DFT results

MnYMg₁₄ (space group No. 187), neutral Y_Mg (next to 10 Mg, 1 Mn and 1 Y), calculated in a cell of 32 atoms | DFT (r2SCAN) | density of states within about 0.4 eV of the Fermi level 0.504 states/eV per atom | spin polarisation near the Fermi level -7.61 % | net spin moment of the cell 8.624 μB | largest spin moment on one atom 4.159 μB
AlGa₃P₄ (space group No. 20), Zn_Ga (site 1 of 2), 1 out of 12 | r2SCAN+rVV10 (remark: doubtful: it includes the strain energy of another functional's geometry) | substitution energy 1.07 eV
BeCu2SnTe4 (space group I-4) | PBEsol+D3(BJ) (remark: doubtful) | theoretical widest gap near the Fermi level 0.331 eV
PdZr₂H₂, (100) film, ≈8 Å thick, H → Br substitution at the outermost H sites | SOGGA | theoretical band gap 0.00 eV
Al₅Cu₂Ru₂Ni (space group No. 8) | hybrid DFT (HSE06) | theoretical band gap 0.00 eV
Ga₃Ag₃Mg(10-11) surface (space group No. 148), 12.2 Å thick film | hybrid DFT (HSE06) (remark: doubtful: it includes the strain energy of another functional's geometry) | surface energy 0.80 J/m2
Ga₅RhZr₃(10-10) surface (space group No. 189), 11.4 Å thick film | DFT-PBEsol | surface energy 1.66 J/m2
AlCuSeTe (space group No. 24) | AM05 (remark: doubtful: it includes the strain energy of another functional's geometry) | energy of formation -0.38 eV/atom
CuSrAs (space group No. 187) | DFT-PBEsol | density of states within about 0.2 eV of the Fermi level 0.250 states/eV per atom | mean Fermi velocity 3.502 10⁵ m/s | shear modulus (Hill average) 42.26 GPa | Young's modulus (Hill average) 104.3 GPa | elastic constant C11 148.5 GPa | elastic constant C12 47.98 GPa
CrTa₃, (110) film, ≈9 Å thick, Cr → Mo substitution at the outermost Cr sites | DFT-PBEsol | mean distance to the nearest neighbour 2.684 Å | height between the outermost atoms 6.655 Å | distance from a replaced site to the nearest atom of the rest of the film 2.673 Å
MoWGeSi₃(010) surface (space group No. 63), 11.9 Å thick film | DFT (r2SCAN) | density of states within about 0.2 eV of the Fermi level 0.325 states/eV per atom
GaRuMg(110) surface (space group No. 107), 13.5 Å thick film | PET-MAD-S 1.6 (machine-learned potential) | surface energy 1.61 J/m2
BiSb3Se4Te2 (space group Cm), sheet, 2 layers | HLE17 (remark: doubtful) | ionization energy 6.83 eV
PbCdAsP(010) surface (space group No. 9), 4.3 Å thick film | DFT (r2SCAN) | ionization energy 5.37 eV
AuRb₄I₂Cl (space group No. 10), neutral V_I (site 2 of 2), calculated in a cell of 32 atoms | hybrid DFT (HSE06) | theoretical widest gap near the Fermi level 2.882 eV | theoretical gap between filled and empty levels 0.279 eV | net spin moment of the cell 1 μB | largest spin moment on one atom 0.022 μB
Rh₄MoZr₅ (space group No. 123) | DFT-PBEsol | volume 17.4 Å³/atom
PtCuPS2 (space group Cmc21), Ni substituting for Pt, 1 in 6 | hybrid DFT (HSE06) | theoretical widest gap near the Fermi level 0.379 eV | theoretical gap between filled and empty levels 0.379 eV
GaInTe, (11-20) film, ≈8 Å thick, In → Y substitution at the outermost In sites | DFT (LDA) | work function 4.27 eV
ZnCd₂Te₃ (space group No. 5) | DFT-PBEsol | transverse speed of sound in a polycrystal 1.695 km/s | elastic Debye temperature 178.3 K
IrCaO₄ (space group No. 14), Ru_Ir, 1 out of 4 | DFT (r2SCAN) (remark: doubtful: two programs disagree under PBEsol) | substitution energy -0.73 eV
copper metasilicate (CuSiO₃) (space group No. 51), Cl_O (2-fold site), 1 out of 18 | HSE06+D3(BJ) (remark: not the ground state; doubtful: it includes the strain energy of another functional's geometry) | substitution energy 4.88 eV
Ni₅SiSe₂ (space group No. 139), sheet, 1 monolayer | DFT (r2SCAN) | work function 4.74 eV
Sc3RhNi2Sn3, (10-10) film, about 13 Å thick (on the ordered crystal's own axes) | DFT-PBEsol | density of states within about 0.2 eV of the Fermi level 0.626 states/eV per atom
M-yttrium tantalate (space group No. 15), K_Y, 1 out of 8 | DFT-PBEsol (remark: doubtful: the moment doesn't fit the electron count, so bands are partly filled on this k-mesh) | net spin moment of the cell 1.833 μB | largest spin moment on one atom 0.128 μB